First-principles data

When the (0001) face of GeTe (germanium telluride) [R-3m] is calculated with r2SCAN+rVV10, the surface formation energy is 0.15 J m⁻².

When the (10-2) face of Ca3La7Ce3N13 [Cm] is calculated with r2SCAN meta-GGA (remark: may be polar), the surface formation energy is 1.08 J m⁻².

We ran r2SCAN meta-GGA on the (201) face of Li2Cu7NbV2Te12 [Cmm2] (remark: may be polar) and found that its surface formation energy is 0.31 J m⁻².

We ran r2SCAN meta-GGA on the (0001) face of La9Al5S21 [R3] and found that its surface formation energy is 0.75 J m⁻².

We ran r2SCAN+rVV10 on the (111) surface of Na2InAlSn4 [P21] and found that its surface formation energy is 0.69 J m⁻².

We ran r2SCAN meta-GGA on the (100) surface of YPtSb [F-43m] (remark: may be polar) and found that its surface formation energy is 1.27 J m⁻².

We ran r2SCAN meta-GGA on the (11-23) face of Mg2TiO3 [P31m] and found that its surface formation energy is 1.24 J m⁻².

When the (11-1) face of Ba3Al6Si2O16 [C2] is calculated with r2SCAN meta-GGA (remark: perhaps lowered by a distortion), the surface formation energy is 1.49 J m⁻².

We ran r2SCAN meta-GGA on the (100) face of pyrochlore tungsten trioxide and found that its surface formation energy is 0.56 J m⁻².

When the (10-10) face of Pt2BeGa2 [P-3m1] is calculated with DFT (PBEsol), the surface formation energy is 1.39 J m⁻².

When the (01-12) face of OsPt7BeSi3 [R3m] is calculated with r2SCAN meta-GGA, the surface formation energy is 1.92 J m⁻².

When the (213) face of Pd2AgHg [I4/mmm] is calculated with r2SCAN meta-GGA, the surface formation energy is 1.23 J m⁻².

When the (100) surface of Rb2PbUO6 [Fm-3m] is calculated with r2SCAN meta-GGA (remark: may be polar), the surface formation energy is 0.93 J m⁻².

We ran r2SCAN meta-GGA on the (10-14) face of Ta3C2P [R3m] and found that its surface formation energy is 1.89 J m⁻².

We ran r2SCAN meta-GGA on the (100) face of HgGa2GeP4 [Pmn2_1] and found that its surface formation energy is 0.66 J m⁻².

When the (11-20) face of NaY2MgIrH12 [R3m] is calculated with r2SCAN meta-GGA, the surface formation energy is 0.34 J m⁻².

When the (411) face of pyrochlore bismuth stannate is calculated with r2SCAN meta-GGA, the surface formation energy is 1.40 J m⁻².

We ran r2SCAN+rVV10 on the (110) face of KBaHfWO6 [F-43m] and found that its surface formation energy is 1.80 J m⁻².

We ran r2SCAN meta-GGA on the (121) surface of LiBeTaO4 [Pnma] and found that its surface formation energy is 1.02 J m⁻².

We ran r2SCAN meta-GGA on the (101) surface of Sr2MgTeO6 [I4/m] and found that its surface formation energy is 1.37 J m⁻².

We ran r2SCAN+rVV10 on the (011) face of NF3 (nitrogen trifluoride) [Pnma] and found that its surface formation energy is 0.10 J m⁻².

We ran r2SCAN meta-GGA on the (100) surface of SrIr2Sb2 [P4/nmm] and found that its surface formation energy is 0.68 J m⁻².

We ran r2SCAN meta-GGA on the (131) face of ScTi2Ru3 [Cmmm] and found that its surface formation energy is 2.57 J m⁻².

When the (140) face of LaZnO2F [Pnma] is calculated with r2SCAN meta-GGA, the surface formation energy is 0.88 J m⁻².

When the (11-26) surface of ZnHfO3 [R-3c] is calculated with r2SCAN meta-GGA, the surface formation energy is 1.38 J m⁻².

When the (110) face of Sc2GaSi [Amm2] is calculated with r2SCAN meta-GGA, the surface formation energy is 1.34 J m⁻².

When the (001) face of Sn16O31 [Fmm2] is calculated with r2SCAN meta-GGA (remark: may be polar), the surface formation energy is 1.23 J m⁻².

We ran r2SCAN meta-GGA on the (100) face of Bi12SiO20 (bismuth silicon oxide) [I-4] (remark: perhaps lowered by a distortion) and found that its surface formation energy is 0.45 J m⁻².

When the (10-14) face of La16Al15SbO48 [R3] is calculated with r2SCAN meta-GGA, the surface formation energy is 1.26 J m⁻².

When the (10-1) face of Bi2O(SeO4)2 [C2/m] is calculated with r2SCAN meta-GGA, the surface formation energy is 0.31 J m⁻².

When the (031) surface of V2BeSi3 [C2221] is calculated with r2SCAN meta-GGA, the surface formation energy is 2.36 J m⁻².

When the (010) face of FePtSb5As [C2/m] (spin polarization neglected) is calculated with r2SCAN meta-GGA, the surface formation energy is 0.82 J m⁻².